First-principles data

We ran r²SCAN+rVV10 on Ba₂ZnTeO₆ (R3̄m) and found that its magnetic moment per atom is 0.00 μB/atom. When Ti₄Cd₄InB₆ (P3m1) is calculated with r2SCAN, the ρ is 6.67 g cm⁻³, the energy relative to competing phases is 42 meV/atom, the atomization energy per atom is 4.84 eV per atom and the DOS at E_F is 0.29 per eV per atom.